compound  symmetry  system  method  remark  result
strontium silver germanide SrAg₂Ge₂  I4/mmm  -  RPBE  not checked against measurements  G/A (ballistic) across (001) 0.588 ×10¹⁵ S/m²; G/A (ballistic) across (100) 0.409 ×10¹⁵ S/m²; G/A (ballistic) across (110) 0.411 ×10¹⁵ S/m²; G/A (ballistic) across (101) 0.441 ×10¹⁵ S/m²; G/A (ballistic) across (111) 0.425 ×10¹⁵ S/m²; ⟨G/A⟩ in the ballistic limit, averaged over all plane normals 0.474 ×10¹⁵ S/m²
intermetallic Rb₂Au₃Tl  Pmma  r²SCAN geometry, a < b < c setting  LAK  -  G/A (ballistic) across (111) 0.0735 ×10¹⁵ S/m²
AuCu3-type LaTl₃  -  r2SCAN-optimized geometry  r2SCAN meta-GGA  -  G/A (ballistic) across (001) 0.561 ×10¹⁵ S/m²; G/A (ballistic) across (110) 0.568 ×10¹⁵ S/m²; G/A (ballistic) across (111) 0.558 ×10¹⁵ S/m²
alpha-ThSi2-type LaSi2  I41/amd  r2SCAN structure  LAK  -  G/A (ballistic) across (001) 0.480 ×10¹⁵ S/m²; G/A (ballistic) across (100) 0.522 ×10¹⁵ S/m²; G/A (ballistic) across (110) 0.528 ×10¹⁵ S/m²; G/A (ballistic) across (101) 0.511 ×10¹⁵ S/m²; G/A (ballistic) across (111) 0.527 ×10¹⁵ S/m²